Simulation summary

Formula & Symmetry & Theory & Result \\
\hline
AmS2I2 & P-1 & r2SCAN+rVV10 shifted to the HSE06 gap & index of refraction at 589 nm along a principal axis tilted 26° from a 1.41; refractive index at 589 nm in a direction 58° from the b axis 1.63; 589 nm refractive index for polarization 38° off the c-axis 2.18 \\
Ba2Pd3AuGe4 & P-4m2 & r2SCAN meta-GGA & E_f -0.6 eV/atom \\